LAK on r2SCAN geometries predicts that an O atom (bonded to 1 In and 3 Zn; 3.53 Å from the defect) at interstitial H (charge +1; as a hydroxyl; nearest metals Zn at 2.2 Å, Zn at 2.4 Å, Zn at 2.4 Å, Zn at 2.5 Å and Zn at 3.2 Å) in amorphous In-Ga-Zn oxide (In:Ga:Zn = 2:1:3) (remark: such values missed their lab check; a learned potential made the glass; includes a lasting rearrangement of the glass) has a NQCC C_Q for ¹⁷O of -1.56 MHz. HSE06 on r2SCAN geometries predicts that an O atom (bonded to 2 In and 2 Zn; 3.37 Å from the defect) at an O vacancy (charge 0; the missing O was bonded to 1 In and 2 Zn; nearest metals In at 1.3 Å, Zn at 1.7 Å, Zn at 2.7 Å, Zn at 2.8 Å and Zn at 3.2 Å) in amorphous phase of In-Ga-Zn-O with 5:1:6 cation stoichiometry (remark: such values missed their lab check; a learned potential made the glass; includes a lasting rearrangement of the glass) has a NQCC C_Q for ¹⁷O of 1.49 MHz. r2SCAN with semicore states gives an O atom (bonded to 2 In and 1 Zn at 1.89 to 2.09 Å) in amorphous In-Zn oxide (In:Zn = 1:2) (defect-free, quenched sample 5) (remark: such values missed their lab check; a learned potential made the glass) a NQCC C_Q for ¹⁷O of 4.61 MHz. HSE06 on r2SCAN geometries predicts that an O atom (bonded to 2 Ga and 1 Zn; 3.39 Å from the defect) at an O vacancy holding two H (charge 0; as two H on metals; the missing O was bonded to 3 Ga; nearest metals Ga at 1.7 Å, Ga at 1.9 Å, Ga at 2.3 Å, Ga at 3.3 Å and Ga at 3.4 Å) in amorphous oxide of Ga and Zn in the atomic ratio 5:1 (remark: such values missed their lab check; a learned potential made the glass) has a NQCC C_Q for ¹⁷O of 5.71 MHz. LAK on r2SCAN geometries gives an O atom (bonded to 4 In; 3.88 Å from the defect) at an O vacancy (charge +2; the missing O was bonded to 1 In, 1 Ga and 1 Zn; nearest metals In at 2.1 Å, Ga at 2.1 Å, Zn at 2.4 Å, In at 3.2 Å and Ga at 3.3 Å) in amorphous phase of In-Ga-Zn-O with 3:1:1 cation stoichiometry (remark: such values missed their lab check; a learned potential made the glass; the sign means little, as η is near 1) a NQCC C_Q for ¹⁷O of -3.23 MHz. r²SCAN predicts that an O atom (bonded to 4 Zn; 3.61 Å from the defect) at an O vacancy holding one H (charge -1; as H on metal; the missing O was bonded to 4 Zn; nearest metals Zn at 1.7 Å, Zn at 1.8 Å, Zn at 1.9 Å, Zn at 2.1 Å and Zn at 3.2 Å) in amorphous oxide of In and Zn in the atomic ratio 1:5 (remark: such values missed their lab check; a learned potential made the glass; it may ionize in a larger cell; metals trap two of the electrons, and in HSE06 such forms are almost never as stable as charge +1) has a NQCC C_Q for ¹⁷O of 1.28 MHz and a quadrupolar asymmetry of 0.64. r²SCAN predicts that an O atom (bonded to 2 In and 2 Zn; 3.30 Å from the defect) at interstitial H (charge -1; as H on metal; nearest metals Zn at 1.7 Å, Zn at 1.8 Å, Zn at 2.4 Å, Zn at 3.0 Å and Zn at 3.3 Å) in amorphous oxide of In and Zn in the atomic ratio 1:3 (remark: such values missed their lab check; a learned potential made the glass; it may ionize in a larger cell; usually not the lowest form at this charge) has a NQCC C_Q for ¹⁷O of 2.02 MHz and a quadrupolar asymmetry of 0.40. r²SCAN predicts that an O atom (bonded to 1 Ga and 3 Zn; 2.67 Å from the defect) at an O vacancy (charge +2; the missing O was bonded to 4 Zn; nearest metals Zn at 1.9 Å, Zn at 2.2 Å, Zn at 2.4 Å, Zn at 2.7 Å and Zn at 2.9 Å) in amorphous phase of In-Ga-Zn-O with 1:1:2 cation stoichiometry (remark: such values missed their lab check; a learned potential made the glass) has a NQCC C_Q for ¹⁷O of -2.85 MHz and a quadrupolar asymmetry of 0.80. LAK on r2SCAN geometries predicts that an O atom (bonded to 2 Ga and 1 Zn; 3.56 Å from the defect) at interstitial H (charge +1; as a hydroxyl; nearest metals Ga at 2.3 Å, Ga at 2.4 Å, Ga at 2.6 Å, Ga at 3.3 Å and Ga at 3.3 Å) in amorphous Ga-Zn oxide (Ga:Zn = 2:1) (remark: such values missed their lab check; a learned potential made the glass) has a NQCC C_Q for ¹⁷O of 3.78 MHz. LAK on r2SCAN geometries predicts that an O atom (bonded to 1 In and 2 Ga; 3.50 Å from the defect) at an O vacancy holding one H (charge -1; as H on metal; the missing O was bonded to 4 Zn; nearest metals Zn at 1.6 Å, Zn at 1.8 Å, Zn at 1.8 Å, Zn at 2.3 Å and Zn at 3.1 Å) in amorphous phase of In-Ga-Zn-O with 1:3:6 cation stoichiometry (remark: such values missed their lab check; a learned potential made the glass; metals trap two of the electrons, and in HSE06 such forms are almost never as stable as charge +1) has a NQCC C_Q for ¹⁷O of 5.21 MHz. LAK on r2SCAN geometries gives an O atom (bonded to 4 In; to 3 In without the defect; 3.63 Å from the defect) at interstitial H (charge -1; as H on metal; nearest metals Ga at 1.6 Å, In at 2.4 Å, In at 3.1 Å, In at 3.3 Å and Ga at 3.6 Å) in amorphous oxide of In and Ga in the atomic ratio 3:1 (remark: such values missed their lab check; a learned potential made the glass; usually not the lowest form at this charge; includes a lasting rearrangement of the glass) a NQCC C_Q for ¹⁷O of 2.63 MHz. HSE06 on r2SCAN geometries gives an O atom (bonded to 1 Ga and 3 Zn; 3.58 Å from the defect) at an O vacancy (charge +2; the missing O was bonded to 1 Ga and 3 Zn; nearest metals Zn at 2.0 Å, Zn at 2.4 Å, Zn at 2.6 Å, Ga at 2.6 Å and Zn at 3.0 Å) in amorphous oxide of Ga and Zn in the atomic ratio 1:5 (remark: such values missed their lab check; a learned potential made the glass) a NQCC C_Q for ¹⁷O of 3.89 MHz. HSE06 on r2SCAN geometries predicts that an O atom (bonded to 2 In and 2 Ga; 3.81 Å from the defect) at interstitial H (charge -1; as a hydroxyl; nearest metals Ga at 2.4 Å, In at 2.8 Å, Ga at 2.9 Å, Ga at 3.1 Å and Ga at 3.4 Å) in amorphous oxide of In and Ga in the atomic ratio 1:2 (remark: such values missed their lab check; a learned potential made the glass; metals trap two of the electrons, and in HSE06 such forms are almost never as stable as charge +1) has a NQCC C_Q for ¹⁷O of -2.21 MHz. r²SCAN predicts that an O atom (bonded to 1 In and 2 Ga; 3.00 Å from the defect) at interstitial H (charge -1; as a hydroxyl; nearest metals Ga at 2.4 Å, In at 2.5 Å, In at 2.8 Å, In at 3.0 Å and In at 3.6 Å) in amorphous In-Ga-Zn oxide (In:Ga:Zn = 3:2:1) (remark: such values missed their lab check; a learned potential made the glass; it may ionize in a larger cell; metals trap two of the electrons, and in HSE06 such forms are almost never as stable as charge +1; the sign means little, as η is near 1) has a NQCC C_Q for ¹⁷O of 4.19 MHz and a quadrupolar asymmetry of 0.93. HSE06 on r2SCAN geometries gives an O atom (bonded to 4 In; 2.93 Å from the defect) at an O vacancy with one H 3.9 Å away (charge -1; as H on metal; the missing O was bonded to 1 In, 2 Ga and 1 Zn; the metals nearest to the vacant site are Ga at 1.8 Å, In at 2.0 Å, In at 2.2 Å, Zn at 2.5 Å and In at 3.2 Å) in amorphous phase of In-Ga-Zn-O with 1:2:1 cation stoichiometry (remark: such values missed their lab check; a learned potential made the glass; the structure isn't a minimum in HSE06; metals trap two of the electrons, and in HSE06 such forms are almost never as stable as charge +1) a NQCC C_Q for ¹⁷O of 2.58 MHz. r²SCAN predicts that an O atom (bonded to 3 In and 1 Ga; 3.45 Å from the defect) at an O vacancy (charge +2; the missing O was bonded to 4 In; nearest metals In at 2.1 Å, In at 2.2 Å, In at 2.4 Å, In at 2.7 Å and In at 3.2 Å) in amorphous oxide of In and Ga in the atomic ratio 2:1 (remark: such values missed their lab check; a learned potential made the glass; the sign means little, as η is near 1) has a NQCC C_Q for ¹⁷O of 1.19 MHz and a quadrupolar asymmetry of 0.96. r2SCAN with semicore states gives an O atom (bonded to 3 In at 2.10 to 2.14 Å) in amorphous In-Ga oxide (In:Ga = 1:1) (defect-free, quenched sample 7) (remark: such values missed their lab check; a learned potential made the glass) a NQCC C_Q for ¹⁷O of 5.26 MHz. LAK on r2SCAN geometries predicts that an O atom (bonded to 2 In and 1 Zn at 1.84 to 2.07 Å) in amorphous oxide of In and Zn in the atomic ratio 5:1 (quenched sample no. 4, free of defects) (remark: such values missed their lab check; a learned potential made the glass) has a NQCC C_Q for ¹⁷O of 3.63 MHz. LAK on r2SCAN geometries gives an O atom (bonded to 2 In and 2 Ga; 3.91 Å from the defect) at interstitial H (charge +1; as a hydroxyl; nearest metals Ga at 2.3 Å, Ga at 2.4 Å, Ga at 2.7 Å, Ga at 3.0 Å and Ga at 3.0 Å) in amorphous phase of In-Ga-Zn-O with 1:4:1 cation stoichiometry (remark: such values missed their lab check; a learned potential made the glass) a NQCC C_Q for ¹⁷O of 3.94 MHz. r²SCAN gives an O atom (bonded to 1 In and 2 Ga; 3.92 Å from the defect) at an O vacancy holding one H (charge -1; as H on metal; the missing O was bonded to 3 In; nearest metals In at 1.8 Å, In at 2.3 Å, In at 2.5 Å, Zn at 2.9 Å and Ga at 3.0 Å) in amorphous phase of In-Ga-Zn-O with 2:3:1 cation stoichiometry (remark: such values missed their lab check; a learned potential made the glass; metals trap two of the electrons, and in HSE06 such forms are almost never as stable as charge +1; the sign means little, as η is near 1) a NQCC C_Q for ¹⁷O of 4.82 MHz and a quadrupolar asymmetry of 0.93. r²SCAN predicts that an O atom (bonded to 3 In and 1 Ga; 3.86 Å from the defect) at an O vacancy (charge +2; the missing O was bonded to 2 In and 1 Zn; nearest metals Zn at 1.9 Å, In at 2.2 Å, In at 2.3 Å, In at 3.2 Å and In at 3.5 Å) in amorphous phase of In-Ga-Zn-O with 10:1:1 cation stoichiometry (remark: such values missed their lab check; a learned potential made the glass) has a NQCC C_Q for ¹⁷O of 3.78 MHz and a quadrupolar asymmetry of 0.36. LAK on r2SCAN geometries gives an O atom (bonded to 2 In and 1 Ga at 1.80 to 2.15 Å) in amorphous In-Ga oxide (In:Ga = 1:5) (defect-free, quenched sample 3) (remark: such values missed their lab check; a learned potential made the glass) a NQCC C_Q for ¹⁷O of 4.80 MHz. r²SCAN predicts that an O atom (bonded to 1 Ga and 3 Zn; 2.83 Å from the defect) at an O vacancy with one H 3.9 Å away (charge -1; as H on metal; the missing O was bonded to 1 Ga and 3 Zn; the metals nearest to the vacant site are Zn at 1.5 Å, Zn at 1.6 Å, Zn at 1.8 Å, Zn at 2.0 Å and Zn at 3.3 Å) in amorphous Ga-Zn oxide (Ga:Zn = 1:2) (remark: such values missed their lab check; a learned potential made the glass; metals trap two of the electrons, and in HSE06 such forms are almost never as stable as charge +1) has a NQCC C_Q for ¹⁷O of -1.64 MHz and a quadrupolar asymmetry of 0.12. LAK on r2SCAN geometries gives an O atom (bonded to 2 In and 1 Zn; 2.75 Å from the defect) at interstitial H (charge -1; as H on metal; nearest metals Zn at 1.7 Å, In at 2.1 Å, In at 2.2 Å, In at 3.0 Å and In at 3.0 Å) in amorphous oxide of In and Zn in the atomic ratio 2:1 (remark: such values missed their lab check; a learned potential made the glass; usually not the lowest form at this charge) a NQCC C_Q for ¹⁷O of 4.41 MHz. LAK on r2SCAN geometries predicts that an O atom (bonded to 2 Ga and 1 Zn; 3.26 Å from the defect) at interstitial H (charge -1; as H on metal; nearest metals Zn at 1.7 Å, Zn at 1.7 Å, Ga at 2.6 Å, Ga at 3.0 Å and Zn at 3.6 Å) in amorphous In-Ga-Zn oxide (In:Ga:Zn = 1:3:2) (remark: such values missed their lab check; a learned potential made the glass; usually not the lowest form at this charge) has a NQCC C_Q for ¹⁷O of -3.61 MHz. HSE06 on r2SCAN geometries predicts that an O atom (bonded to 3 Ga; 2.74 Å from the defect) at interstitial H (charge -1; as H on metal; nearest metals Ga at 1.7 Å, Ga at 1.9 Å, Ga at 2.8 Å, Ga at 3.2 Å and Ga at 3.3 Å) in Ga2O3 in the amorphous state (remark: such values missed their lab check; a learned potential made the glass; usually not the lowest form at this charge) has a NQCC C_Q for ¹⁷O of 6.75 MHz. r²SCAN predicts that an O atom (bonded to 1 Ga and 3 Zn; 3.42 Å from the defect) at an O vacancy (charge +2; the missing O was bonded to 2 Ga and 1 Zn; nearest metals Ga at 1.7 Å, Ga at 2.0 Å, Zn at 2.3 Å, Ga at 2.6 Å and Ga at 2.7 Å) in amorphous oxide of Ga and Zn in the atomic ratio 1:1 (remark: such values missed their lab check; a learned potential made the glass) has a NQCC C_Q for ¹⁷O of -3.22 MHz and a quadrupolar asymmetry of 0.77. r2SCAN with semicore states predicts that an O atom (bonded to 1 In, 1 Ga and 1 Zn at 1.88 to 2.12 Å) in amorphous In-Ga-Zn oxide (In:Ga:Zn = 4:1:1) (defect-free, quenched sample 7) (remark: such values missed their lab check; a learned potential made the glass) has a NQCC C_Q for ¹⁷O of 3.35 MHz. HSE06 on r2SCAN geometries predicts that an O atom (bonded to 2 In and 1 Zn; 3.33 Å from the defect) at two interstitial H from a split H2 (charge 0; as one H on metal and a hydroxyl; the metals nearest to either H are Zn at 1.6 Å, In at 2.7 Å, In at 2.8 Å, Zn at 2.8 Å and In at 3.1 Å) in amorphous phase of In-Ga-Zn-O with 2:1:2 cation stoichiometry (remark: such values missed their lab check; a learned potential made the glass) has a NQCC C_Q for ¹⁷O of 6.13 MHz.